When the reaction HfCl4 → HfCl3* + Cl* at a full inhibitor layer of isopropanol (bound by iPrOH → C3H7O* + ½ H2; 4.0 per nm²) on bare W(110) (1.48 nm² cell) is calculated with rev-vdW-DF2//r2SCAN+rVV10 (remark: not checked against measurements; the inhibitors move aside, over an unknown barrier), the reaction energy to the adsorbed products, relative to the separated reactants is -0.75 eV.